DFT results

orthorhombic Y2RhAuGa4 [Amm2], gold-197 Mössbauer spectra by r2SCAN → gold quadrupole splitting Δ 1.45 mm/s, main component V_zz of the EFG tensor at Au 13.6 ×10²¹ V/m², gold electric field gradient (EFG) asymmetry parameter 0.23
Ba5AgIn2 [I4/mcm] by r2SCAN → atomic volume 45 Å^3/atom
orthorhombic Y8Ru3Pt2 [Cmmm] by r2SCAN → main component V_zz of the EFG tensor at Pt -13.5 ×10²¹ V/m², platinum electric field gradient (EFG) asymmetry parameter 0.05
trigonal Bi2Sn5S8 [P-3m1] by HSE06 with spin–orbit coupling → ratio of c-axis electrical conductivity to relaxation time at 300 K without doping 2.0 ×10¹⁸ per Ω m s, ratio of c-axis electrical conductivity to relaxation time at 600 K without doping 2.0 ×10¹⁸ per Ω m s, ratio of c-axis electrical conductivity to relaxation time at 900 K without doping 1.9 ×10¹⁸ per Ω m s
rhombohedral YBiO3 [R3c], Bi_Y by r²SCAN with HSE06 band edges (remark: further charges may be stable) → classical barrier for electron capture by multiphonon emission at a center of charge +2 0.40 eV
triclinic Bi7Nb3O18 [P1], Cr_Nb, site 1a at 0.83 0.64 0.79 by r²SCAN with HSE06 band edges → E_ZPL (electron capture, initial charge -1) 1.64 eV
wurtzite-stannite Cu2HgSiSe4, hole carriers by r²SCAN with spin–orbit coupling (remark: The undoped crystal's own electrons and holes change the coefficient by 10 μV/K or more up to 10¹⁹ per cm³ at 600 K and up to 10²⁰ at 900 K, and the second set's often at heavier doping and lower temperature too. Those values, of which some even have their sign reversed, hang on the gap, and on giving electrons and holes the same relaxation time. r2SCAN usually makes a gap too narrow. HSE06 gives these bands a gap of 1.00 eV) → Seebeck coefficient at 900 K and a carrier concentration of 1e+19 cm⁻³ 4 uV/K
orthorhombic Rb3AgGe4 [Pmmn] by r²SCAN shifted to the HSE06 gap → α at 589 nm (direct transitions only) 13 per μm
orthorhombic La3GaN [Cmcm] by r²SCAN+rVV10 → nearest-neighbour La–N distance 2.56 Å, nearest-neighbour La–Ga distance 3.19 Å
tetragonal HfRuPtAl [I-4m2] by r2SCAN → main component V_zz of the EFG tensor at Hf -0.90 ×10²¹ V/m², magnitude of the Hf quadrupole coupling constant 73.5 MHz, highest Hf NQR frequency 15.8 MHz, main component V_zz of the EFG tensor at Ru 2.23 ×10²¹ V/m²
tetragonal SrY2Ir2 [I4/mmm] by r2SCAN → main component V_zz of the EFG tensor at Ir -12.3 ×10²¹ V/m², iridium electric field gradient (EFG) asymmetry parameter 0.00, magnitude of the Ir quadrupole coupling constant 242 MHz, highest Ir NQR frequency 121 MHz
monoclinic Na2CeMnCl8 [P2/m] by r²SCAN with spin–orbit coupling → orbital moment μ_L of Mn with magnetisation parallel to [3 0 −2] 0.003 Bohr magnetons, orbital moment μ_L of Ce for b-axis magnetisation -0.021 Bohr magnetons, orbital moment μ_L of Mn for b-axis magnetisation 0.001 Bohr magnetons
tetragonal Np(P2S6)2 [I41/a] by r2SCAN → calculated E_g (with SOC) 1.15 eV
BaSrPd2P2 [P-3m1] by r2SCAN → VLT (10 nm film) 49 %
monoclinic CaMnCl6 [C2] by r²SCAN with spin–orbit coupling → local orbital moment on Mn with [0.59 0 1] as the spin quantisation axis 0.002 Bohr magnetons, orbital moment μ_L of Mn for b-axis magnetisation 0.003 Bohr magnetons
monoclinic ordered Cd0.5Zn0.5Te [Cm] by r²SCAN+rVV10 → square root of the a-axis mean-square displacement of Cd at 298 K 0.149 Å, root mean square displacement (RMSD) of Cd along the crystallographic b axis at 298 K 0.151 Å, Cd c-axis RMS displacement at 298 K 0.144 Å, square root of the a-axis mean-square displacement of Zn at 298 K 0.132 Å, root mean square displacement (RMSD) of Zn along the crystallographic b axis at 298 K 0.137 Å, Zn c-axis RMS displacement at 298 K 0.138 Å